DFT results

1. bare W(110) surface, reaction [C4H10O3P]H* + Hf(NEtMe)4 → [C4H10O3P]Hf(NEtMe)3* + HNEtMe (Hf(NEtMe)4 = tetrakis(ethylmethylamido)hafnium) at a full inhibitor layer of butylphosphonic acid (bound by BuPO3H2 → PC4H10O3* + ½ H2; 5.4 per nm²), 1.48 nm² cell: rev-vdW-DF2//r²SCAN+rVV10 (remark: not checked against measurements; from a constrained structure, not a true saddle) energy of the transition state with respect to the separated reactants 5.63 eV, E_a from the adsorbed state 6.25 eV
2. unpassivated Cu2O(111) surface, reaction Cu* + AlCl3(g) → [1 Al in Cu's place, with 2 Cl adsorbed]* + CuCl(g) at a top Cu atom (originally bonded to 1 O), 1.24 nm² cell: HSE06-D3(BJ)//r²SCAN+rVV10 (remark: not checked against measurements; a state may be metastable) conversion reaction energy -1.75 eV
3. amorphous SiO2 with 4.1 OH per nm², full inhibitor layer of butanethiol (bound by BuSH + OH* → C4H9S* + H2O), 1.45 nm² cell, 3.4 molecules per nm²: r²SCAN+rVV10 (remark: this method missed its lab check on layers' densities and losses; one patch of a glass that a learned potential made; the full layer is unfavourable at 200 °C and 100 Pa; the slab has a lower form; this layer may not form) total reaction energy of the layer divided by its number of molecules 0.38 eV, reaction energy of putting back the most weakly held molecule 0.73 eV
4. amorphous In-Ga-Zn oxide (In:Ga:Zn = 3:1:1), O atom (bonded to 4 In; 3.03 Å from the defect) at an O vacancy holding two H (charge 0; as two H on metals; the missing O was bonded to 3 In; nearest metals In at 2.0 Å, In at 2.2 Å, In at 2.5 Å, Zn at 2.6 Å and In at 3.6 Å): DFT (r2SCAN) (remark: such values missed their lab check; a learned potential made the glass) ¹⁷O QCC (C_Q) -0.91 MHz, EFG asymmetry parameter η 0.80
5. 4L-WS2 with an AbA–BcB–CaC–AbA stacking sequence, sites lettered from the bottom, anions in capitals: r²SCAN+rVV10 (remark: not checked against measurements) vacuum-aligned VBM at Γ (upper-side vacuum) -5.419 eV, contribution of layer 1 from the bottom to the valence band maximum 5 %, contribution of layer 2 from the bottom to the valence band maximum 29 %, contribution of layer 3 from the bottom to the valence band maximum 48 %, contribution of layer 4 from the bottom to the valence band maximum 18 %, CBM at K vs. vacuum (top surface) -4.150 eV
6. MoNF4 on Mo/N-terminated β-Mo2N(001): rev-vdW-DF2 minimum Mo(ads)-Mo(surf) bond distance 2.89 Å, shortest F–Mo bond length between adsorbate and surface 2.01 Å, shortest N–Mo bond length between adsorbate and surface 2.02 Å, maximum Mo-F bond length within the adsorbate 2.33 Å, d(Mo–N) in the adsorbate 1.73 Å
7. Ga(NMe2)3 adsorbed on hydroxylated α-Al2O3(0001), with 15.3 bridging OH per nm², coverage 0.73 per nm², intact: HSE06-D3//r²SCAN+rVV10 (remark: not checked against measurements; counts from the monomer, though the vapour can be largely dimers) energy of adsorption, negative when adsorption is favorable -1.72 eV
8. the aqueous cleavage of the Si-Si bond of Si(SiH3)(CH3)(OH)-SiH3 (a cluster model of silicon with carbon) by HF, 3 further explicit waters, etchant at 1 mol/L, an alternative to the lowest path found, direct path with no adduct: LC-ωPBE-D3(BJ)/SMD//B3LYP-D4 (remark: this method missed its lab check) overall free-energy barrier ΔG‡ (25 °C, largest climb from the reactants or any earlier minimum) 108.9 kJ/mol
9. Cu, interstitial C atom, in the lowest form on its migration path: RPBE (remark: the same calculation in PBEsol missed its lab check) diagonal component of the isotropic elastic dipole tensor, P_11 = P_22 = P_33 (positive for lattice expansion) 7.4 eV
10. α-AlF3(01-12) at the hexacoordinated surface site, ligand transfer F* + Hhfac → hfac* + HF, which hands hfac to a top Al atom (originally bonded to 6 F), 1.92 nm² cell: r²SCAN+rVV10 d_O-Al (new bond, product) 1.79 Å
11. non-crystalline In–Ga–Zn oxide with [In]:[Ga]:[Zn] = 2:1:2, O atom (bonded to 2 In and 1 Zn; 2.81 Å from the defect) at an O vacancy holding one H (charge +1; as H on metal; the missing O was bonded to 1 In, 1 Ga and 1 Zn; nearest metals Ga at 1.8 Å, Zn at 1.9 Å, In at 2.2 Å, In at 3.5 Å and Ga at 3.5 Å): LAK on r²SCAN geometries (remark: such values missed their lab check; a learned potential made the glass) ¹⁷O QCC (C_Q) 4.36 MHz
12. gaseous InF2(OH), name: difluoro(hydroxo)indium: ωB97M-V without VV10//ωB97X-D3(BJ) μ 2.12 D
13. Mo(CO)(NO) adsorbed on Mo(110): rev-vdW-DF2 net QTAIM charge on the adsorbate -1.92 e, change in work function due to adsorption of one adsorbate per 1.12 nm² -0.06 eV, highest adsorbate normal-mode frequency (harmonic approximation) 1219 cm⁻¹
14. OH-terminated β-Ga2O3(010) with 5.8 terminal and 5.8 bridging hydroxyls per nm², N atom (in C6H18HfN3; bonded to 2 C and Hf; one of 2 alike) of the adsorbed product of the step O-H* + Hf(NMe2)4 → O-Hf(NMe2)3* + HNMe2, coverage 0.73 per nm²: HSE06 ΔSCF on r²SCAN+rVV10 geometries (remark: its lab check passed, but had no case like this; the product may have lower forms) E_B(N 1s) (adsorbate-free surface E_vac = 0, calibrated to one experimental line) 402.10 eV
15. SrRu2As2 (I4/mmm, No. 139), r2SCAN structure: PBEsol + Boltzmann transport with a constant mean free path (remark: not checked against measurements) orbital contribution to the transverse MR ratio (3-axis avg., B·λ = 100 T·nm) 0.47 %, orbital contribution to the transverse MR ratio (3-axis avg., B·λ = 1000 T·nm) 19 %, relative resistivity change from orbital motion in a longitudinal magnetic field, averaged over three axes at Bℓ = 100 T nm 0.083 %, relative resistivity change from orbital motion in a longitudinal magnetic field, averaged over three axes at Bℓ = 1000 T nm 2.2 %
16. solution reaction H2O + Ti(OH)2(OOH)(NHTi(OH)3) → Ti(OH)3(OOH) + Ti(OH)3(NH2) (solvent: water), undissociated molecules at 1 mol/L in pure water, no explicit solvent: ωB97M-V/C-PCM//B3LYP-D4 (remark: checked against only a few measurements) change in Gibbs energy on reaction at 25 °C -49.7 kJ/mol
17. H-terminated Si(001)-(2×1), neutral N atom on Si's site, 2.36 nm² cell: HSE06-D3(BJ)//r²SCAN+rVV10 (remark: includes a rearrangement of the surface; its k-points omit Γ, so the gap may be too wide; the dopant has lost some of that site's bonds) calculated gap of the thin slab with its surface states (with N in the second atomic layer) 1.28 eV, highest occupied level of the slab (with N in the second atomic layer, relative to vacuum) -4.87 eV, lowest unoccupied level of the slab (with N in the second atomic layer, relative to vacuum) -3.59 eV
18. gas-phase dissociation BF3(PMe3) → BF2(PMe3) + F: B2GP-PLYP-D3(BJ)//ωB97X-D3(BJ) (remark: not checked against measurements) energy required to break the bond at T = 0 K 6.91 eV
19. Σ49 (9-14)[11-2] symmetric tilt grain boundary in bcc Nb: DFT (PBEsol) (remark: the same calculation in r2SCAN missed its lab check; a lower structure may exist; may depend on the cell's size) grain boundary energy 1.427 J/m2
20. one Ne atom on free-standing graphene with a ten-atom hole (two fused rings) whose 8 rim atoms each carry one H: HSE06-D3(BJ) on r²SCAN+rVV10 geometries (remark: r2SCAN+rVV10 missed its lab check on the few such cases measured) adsorption energy E_ads in the physisorbed state (negative when bound) -0.041 eV
21. Si, H–Au defect pair (H_i–Au_Si), charge +1, spin 1/2, about C1 symmetry, nucleus: Si with 4 Si at 2.35 to 2.36 Å, 3.78 Å from the atom with the most spin: PBEsol on HSE06 geometries ∫(ρ↑ − ρ↓) dV over the atom's Voronoi cell 0.027 electrons
22. gas-phase reaction Li(iPrCp) → Li + iPrCp: a collision-limit estimate on PBE0-D3(BJ) (remark: not checked against measurements) log10 of an upper bound on the high-pressure rate constant in s⁻¹ at 200 °C -19.4, log10 of an upper bound on the high-pressure rate constant in s⁻¹ at 300 °C -13.0, log10 of an upper bound on the high-pressure rate constant in s⁻¹ at 400 °C -8.5
23. gaseous SiF4(NHMe2), name: (dimethylamine)tetrafluorosilicon: ωB97X-D3(BJ) Hirshfeld charge of the silicon atom 0.54 e, lowest net atomic charge on F from Hirshfeld population analysis -0.24 e, maximum Hirshfeld atomic charge q_max(F) -0.20 e, Hirshfeld charge on the dimethylamine ligand 0.31 e
24. wurtzite GaN with Dy on 16.7% of the cation sites, stress-free, one quasi-random Ga40Dy8N48 cell: DFT (r2SCAN) (remark: not checked against measurements) squared thickness-mode coupling factor k_t² 4.3 %
25. amorphous In2O3, O atom (neighbours In at 2.15 Å (which has 5 O), In at 2.17 Å (5 O), In at 2.25 Å (5 O), In at 2.37 Å (6 O); 3.68 Å from the defect) at an O vacancy holding one H (charge -1; as H on metal; the missing O was bonded to 3 In; nearest metals In at 2.1 Å, In at 2.4 Å, In at 2.5 Å, In at 3.2 Å and In at 3.6 Å): DFT (r2SCAN) (remark: such values missed their lab check; a learned potential made the glass; it may ionize in a larger cell; metals trap two of the electrons, and in HSE06 such forms are almost never as stable as charge +1; includes a lasting rearrangement of the glass) ¹⁷O QCC (C_Q) 3.27 MHz, EFG asymmetry parameter η 0.65
26. TiAl3 (I4/mmm, No. 139), substitutional Si on the Ti site: DFT (r2SCAN) net Bader charge of silicon -1.26 e, local magnetic moment on Si 0.0 Bohr magnetons, relaxation volume 1.6 Å³, shortest Si-Al interatomic distance 2.69 Å
27. GaN (wurtzite), Ca content 12.5% and Sn content 12.5% of cation sites, stress-free, one quasi-random Ga36Ca6Sn6N48 cell, single domain: DFT (LDA) (remark: the same calculation in r2SCAN+rVV10 missed its lab check) piezoelectric coefficient d33 6.0 pm/V, piezoelectric coefficient d31 -2.8 pm/V, piezoelectric coefficient d15 -4.7 pm/V, effective thin-film piezoelectric constant d33,f, clamped in plane, along c 4.03 pm/V
28. AlMe3 adsorbed on bare RuO2(110), coverage 0.85 per nm², reacted: split into AlCH3 (on O and Ru) and C2H6 (unbound), 2 Al-C bonds opened and 1 C-C bond formed: vdW-DF2 (remark: the same calculation in r2SCAN+rVV10 missed its lab check; counts from the monomer, though the vapour can be largely dimers; other products may be lower) adsorption energy of the reacted state relative to the gas-phase molecule (negative if exothermic) -3.95 eV
29. bare Au(111), ordered monolayer of the phosphonic acid C10H6F17O3P (R-PO(OH)2 → RPO3H* + ½ H2, R = 1H,1H,2H,2H-perfluorodecyl): optB88-vdW on rev-vdW-DF2 geometries (remark: this kind of calculation missed its lab check; without the herringbone reconstruction) optimal packing density among 2.29, 2.75 and 3.43 (lowest energy per molecule) 3.43 molecules/nm²
30. Sc(CH3NC(CH3)NCH2)Cp2 adsorbed on Al/Sc-terminated Al3Sc(111): rev-vdW-DF2 (remark: some starts fell apart, so it may be short-lived) d_max(C-C) within the adsorbate 1.50 Å, d(Sc–N) in the adsorbate 2.20 Å
31. amorphous InGaZnO4, In atom (bonded to 4 O and 1 H; to 5 O without the defect; 1.82 Å from the defect) at an O vacancy holding two H (charge +2; as one H on metal and a hydroxyl; the missing O was bonded to 3 In and 1 Zn; nearest metals In at 1.8 Å, Zn at 2.0 Å, In at 2.4 Å, In at 2.6 Å and Ga at 3.5 Å): DFT (r2SCAN) (remark: not checked against measurements; a learned potential made the glass; includes a lasting rearrangement of the glass; without the cell's charged background, about 0.2 eV higher per unit of positive charge; with the core hole its sign may differ) initial-state In 1s binding energy relative to the average for indium in the defect-free film 0.58 eV, change in the atom's initial-state In 1s binding energy on introducing the defect 0.45 eV
32. TaCl adsorbed on Si-terminated TaSi2(10-12): rev-vdW-DF2 net QTAIM charge on the adsorbate 0.54 e, change in work function due to adsorption of one adsorbate per 1.53 nm² 0.13 eV, highest adsorbate normal-mode frequency (harmonic approximation) 366 cm⁻¹